DFT results

Within GGA-PBE, CuPt₃ (space group Pmmm, #47) (external pressure of 10 GPa) (remark: without LO-TO splitting) is found to have a top optical phonon of 213 cm-1.
Within GGA-PBEsol, zinc-blende CdS (space group F-43m) (+2% uniaxial strain along [001]) is found to have a lowest optical phonon at the zone centre (negative if imaginary) of 231.2 cm⁻¹.
Within PBE+U, Mn₂NbO₇Ta (space group Cmc2₁, #36) is found to have a volume of 12.8 Å³/atom.
Within GGA-PBEsol, Ba2TiPbO6 (space group Amm2) is found to have an energy of formation of -2.48 eV/atom.
Within HSE06@PBE, wurtzite GaN (space group P63mc) (+2.4% biaxial strain in the (11-20) plane) is found to have a calculated band gap of 2.73 eV. Measurements on unstrained GaN (wurtzite, P63mc) find a band gap of 3.5 eV (300 K).
Within GGA-PBEsol, silver aluminate (AgAlO₂) (space group R3̄m, #166) is found to have a lowest optical phonon at the zone centre (negative if imaginary) of -68.32 cm⁻¹.
Within GGA-PBEsol, a 2D slab of Cl₂PSbSn₂ (constrained to the Sn₂AsPCl₂ lattice) is found to have a calculated smallest direct gap of 0.800 eV.
Within SevenNet-l3i5 (machine-learned potential), AgCuIn4 (space group I422) (-1% biaxial strain in the (110) plane) is found to have an energy relative to the unstrained cell of 0.601 meV/atom and a mean in-plane stress, positive in tension of -0.459 GPa.
Within GGA-PBE, CoGa₅In₅La₂ (space group I4̄m2, #119) (-1% (100) biaxial strain) is found to have a density of states within about 0.4 eV of the Fermi level of 0.386 states/eV per atom, an energy relative to the unstrained cell of 1.065 meV/atom and a mean in-plane stress, positive in tension of -0.746 GPa.
Within r²SCAN, C₄Mo₃W (space group Pmm2, #25) (+0.8% (001) biaxial strain) is found to have a lattice constant a of 2.847 Å, a lattice constant b of 5.881 Å, a lattice constant c of 5.025 Å, a density of 10.26 g/cm³, a mean distance to the nearest neighbour of 2.201 Å and a shortest distance from C to its first shell of neighbours of 2.195 Å.
A 2D slab of tungsten disulfide (WS₂) (both in-plane lattice constants changed by +1.5%) was studied in GFN1-xTB (tight binding), where its energy relative to the unstrained cell equals 5.654 meV/atom and its mean in-plane stress, positive in tension equals 1.976 N/m.
TaRuCoAl (space group P4mm) (at 2 GPa) was studied in GGA-PBEsol (remark: without LO-TO splitting), where its top optical phonon equals 380 cm-1.
YRe2SiC (space group Cmcm) was studied in GGA-PBE, where its lattice constant a equals 3.946 Å, its lattice constant b equals 10.90 Å, its lattice constant c equals 7.280 Å, its density equals 10.64 g/cm³, its mean distance to the nearest neighbour equals 2.206 Å and its shortest distance from Re to its first shell of neighbours equals 1.943 Å.
Within PET-OMAD-S (machine-learned potential), PbZn2PBi (space group P4mm) is found to have a lowest optical phonon at the zone centre (negative if imaginary) of 24.88 cm⁻¹.
magnesium orthogermanate (Mg₂GeO₄) (space group P3̄m1, #164) (-0.5% (0001) biaxial strain) was studied in GGA-PBE, where its energy relative to the unstrained cell equals 0.497 meV/atom and its mean in-plane stress, positive in tension equals -1.085 GPa.
IrRu (space group Pm3̄m, #221) (constrained to the RuAl lattice) was studied in LDA, where its net moment equals 0.00 μB/atom.